First-principles data

rock-salt MgS by LDA → energy relative to zinc blende -86.45 meV per atom
ZnPo (Fm-3m) by LDA (remark: doubtful: it includes the strain energy of another functional's geometry) → energy relative to zinc blende 165.1 meV per atom